Calculated properties

CaMn₂C₂ (calcium manganese carbide) (space group I4/mmm, tetragonal) was studied in DFT-r2SCAN, where its plasma energy ħω_p equals 3.53 eV, its square root of the mean-square Fermi velocity equals 4.85 ×10⁵ m/s, its λ × ρ0 equals 19.5 ×10⁻¹⁶ Ω m², its min. plasma freq. equals 1.22 eV, its ħω_p (max) equals 4.23 eV and its resistivity scaling figure of merit ρλ for the best axis equals 13.5 ×10⁻¹⁶ Ω m².
Within r2SCAN+U, CuIr₂O₆ (copper iridium oxide) (space group P4₂/mnm, tetragonal) is found to have a plasma energy ħω_p of 1.42 eV, a square root of the mean-square Fermi velocity of 1.61 ×10⁵ m/s, a λ × ρ0 of 44.8 ×10⁻¹⁶ Ω m², a min. plasma freq. of 0.91 eV, a ħω_p (max) of 1.62 eV and a resistivity scaling figure of merit ρλ for the best axis of 35.8 ×10⁻¹⁶ Ω m².
C₂SiZr₄ (space group Cmcm, orthorhombic) was studied in DFT-r2SCAN, where its plasma energy ħω_p equals 3.19 eV, its square root of the mean-square Fermi velocity equals 3.74 ×10⁵ m/s, its λ × ρ0 equals 19.1 ×10⁻¹⁶ Ω m², its min. plasma freq. equals 2.76 eV, its ħω_p (max) equals 3.73 eV and its resistivity scaling figure of merit ρλ for the best axis equals 14.2 ×10⁻¹⁶ Ω m².
Nb₄CoGe (niobium cobalt germanide) (space group P4/mcc, tetragonal) was studied in DFT-r2SCAN, where its plasma energy ħω_p equals 2.27 eV, its square root of the mean-square Fermi velocity equals 2.00 ×10⁵ m/s, its λ × ρ0 equals 21.2 ×10⁻¹⁶ Ω m², its min. plasma freq. equals 2.17 eV, its ħω_p (max) equals 2.45 eV and its resistivity scaling figure of merit ρλ for the best axis equals 19.6 ×10⁻¹⁶ Ω m².
Au5Zn5Al (space group P-1) was studied in DFT-r2SCAN, where its plasma energy ħω_p equals 5.83 eV, its square root of the mean-square Fermi velocity equals 9.47 ×10⁵ m/s, its λ × ρ0 equals 14.5 ×10⁻¹⁶ Ω m², its min. plasma freq. equals 4.99 eV, its ħω_p (max) equals 6.55 eV and its resistivity scaling figure of merit ρλ for the best axis equals 12.0 ×10⁻¹⁶ Ω m².
PdAgSb4 (space group P21/c) was studied in DFT-r2SCAN, where its plasma energy ħω_p equals 4.07 eV, its square root of the mean-square Fermi velocity equals 5.55 ×10⁵ m/s, its λ × ρ0 equals 17.6 ×10⁻¹⁶ Ω m², its min. plasma freq. equals 4.01 eV, its ħω_p (max) equals 4.12 eV and its resistivity scaling figure of merit ρλ for the best axis equals 17.2 ×10⁻¹⁶ Ω m².
Within DFT-r2SCAN, Y₂Co₂Ni₁₅ intermetallic (space group R3̄m, rhombohedral) is found to have a plasma energy ħω_p of 3.12 eV, a square root of the mean-square Fermi velocity of 2.11 ×10⁵ m/s, a λ × ρ0 of 15.7 ×10⁻¹⁶ Ω m², a min. plasma freq. of 3.10 eV, a ħω_p (max) of 3.13 eV and a resistivity scaling figure of merit ρλ for the best axis of 15.4 ×10⁻¹⁶ Ω m².
Within DFT-r2SCAN, TiV6W5 (space group Immm) is found to have a plasma energy ħω_p of 5.83 eV, a square root of the mean-square Fermi velocity of 4.49 ×10⁵ m/s, a λ × ρ0 of 7.12 ×10⁻¹⁶ Ω m², a min. plasma freq. of 5.50 eV, a ħω_p (max) of 6.43 eV and a resistivity scaling figure of merit ρλ for the best axis of 5.78 ×10⁻¹⁶ Ω m².
Within DFT-r2SCAN, La₂Pt₃Ga₆ intermetallic (space group P6̄2m, hexagonal) is found to have a plasma energy ħω_p of 3.80 eV, a square root of the mean-square Fermi velocity of 4.94 ×10⁵ m/s, a λ × ρ0 of 17.8 ×10⁻¹⁶ Ω m², a min. plasma freq. of 3.32 eV, a ħω_p (max) of 4.61 eV and a resistivity scaling figure of merit ρλ for the best axis of 10.9 ×10⁻¹⁶ Ω m².
Within DFT-r2SCAN, Y4Ir3Ga16 (space group P4/mmm) is found to have a plasma energy ħω_p of 2.85 eV, a square root of the mean-square Fermi velocity of 6.45 ×10⁵ m/s, a λ × ρ0 of 42.3 ×10⁻¹⁶ Ω m², a min. plasma freq. of 1.86 eV, a ħω_p (max) of 3.23 eV and a resistivity scaling figure of merit ρλ for the best axis of 34.4 ×10⁻¹⁶ Ω m².
In2MoTeO8 (space group Cmmm) was studied in DFT-r2SCAN, where its plasma energy ħω_p equals 1.04 eV, its square root of the mean-square Fermi velocity equals 3.76 ×10⁵ m/s, its λ × ρ0 equals 193 ×10⁻¹⁶ Ω m², its min. plasma freq. equals 0.17 eV, its ħω_p (max) equals 1.77 eV and its resistivity scaling figure of merit ρλ for the best axis equals 69.6 ×10⁻¹⁶ Ω m².
CaAu2Sb (space group Pmmm) was studied in DFT-r2SCAN, where its plasma energy ħω_p equals 4.98 eV, its square root of the mean-square Fermi velocity equals 10.1 ×10⁵ m/s, its λ × ρ0 equals 21.0 ×10⁻¹⁶ Ω m², its min. plasma freq. equals 3.01 eV, its ħω_p (max) equals 6.03 eV and its resistivity scaling figure of merit ρλ for the best axis equals 15.4 ×10⁻¹⁶ Ω m².